DFT results

Calculations on a nickel-for-aluminum substitution in tetragonal Fe<sub>2</sub>CoAl<sub>4</sub> [I4/mmm] (1 in 16) with DFT-HSE06 (remark: doubtful: the average over energy may be far from the value at the Fermi level itself, and can even change the other way) yield a density of states within about 0.4 eV of the Fermi energy of 0.303 states/eV per atom.

With HSE06+D3(BJ), we obtain for Ge substituting for Ta in 2H-TaSe2 [P63/mmc] (1 in 8) (remark: doubtful: the cells may differ in a second way, such as a distortion that only some of them made, so their differences needn't come from the stated change) a density of states within about 0.4 eV of the Fermi energy of 0.407 states/eV per atom.

With DFT-r2SCAN, we obtain for a nickel-for-rhodium substitution in monoclinic Sr<sub>2</sub>Rh<sub>2</sub>Ga<sub>3</sub> [C2/m] (1 in 8) (remark: doubtful: the cells may differ in a second way, such as a distortion that only some of them made, so their differences needn't come from the stated change) a density of states within about 0.4 eV of the Fermi energy of 0.410 states/eV per atom.

Calculations on tetragonal Sr<sub>2</sub>Pd<sub>4</sub>Ge<sub>3</sub>Si [P-4m2] with r2SCAN+SOC yield a density of states within about 0.4 eV of the Fermi energy of 0.479 states/eV per atom.

With mTASK, we obtain for hexagonal ScTe [P6<sub>3</sub>/mmc] a density of states within about 0.4 eV of the Fermi energy of 0.574 states/eV per atom.

With revTPSS, we obtain for Na substituting for Si (site 2 of 2) in Pd2Si [P31m] (1 in 9) a density of states within about 0.4 eV of the Fermi energy of 0.303 states/eV per atom.

Calculations on a neutral yttrium antisite on the lanthanum site in tetragonal La<sub>6</sub>YSe<sub>8</sub> [I4/mmm] (30-atom cell) with vdW-DF yield a density of states within about 0.4 eV of the Fermi energy of 0.548 states/eV per atom.

Calculations on tetragonal Mn<sub>2</sub>Pd<sub>3</sub>Cu [P4/mmm] with N12 (remark: not the ground state) yield a density of states within about 0.4 eV of the Fermi energy of 0.450 states/eV per atom, a DOS spin polarization near E<sub>F</sub> of -31.23 % and a maximum atom-resolved spin moment of 3.799 Bohr magnetons.

Calculations on neutral boron in an interstitial position in trigonal SrYPt<sub>2</sub>P<sub>2</sub> [P-3m1] (24-atom cell) with DFT-PBEsol yield a density of states within about 0.4 eV of the Fermi energy of 0.355 states/eV per atom.

Calculations on a neutral calcium vacancy in tetragonal Ca<sub>2</sub>NiAgC [P4/mmm] (30-atom cell) with DFT (LDA) yield a density of states within about 0.4 eV of the Fermi energy of 0.390 states/eV per atom.

With DFT-HSE06, we obtain for Mn substituting for Pd (4-fold site) in Pd6Ge2S [P-62m] (16.7% Mn) (remark: doubtful: it relaxed to a cell whose proportions differ from the given one's by over 8%) a density of states within about 0.4 eV of the Fermi energy of 0.301 states/eV per atom, a DOS spin polarization near E<sub>F</sub> of 24.13 %, a net magnetic moment of the simulation cell (spin only) of 3.462 Bohr magnetons and a maximum atom-resolved spin moment of 4.064 Bohr magnetons.

Calculations on MgAgLa4HgSn [Pmmm] with r2SCAN+D3(BJ) yield a density of states within about 0.4 eV of the Fermi energy of 0.891 states/eV per atom.